RPBE-D3//r2SCAN+rVV10 gives Zr(NEtMe)4 adsorbed on α-cristobalite SiO2(101) with 2.4 OSiMe3 and 2.4 OH per nm² (coverage 0.61 per nm², intact) (remark: not checked against measurements; one of several forms of this termination) an adsorption energy (negative if bound) of -0.86 eV.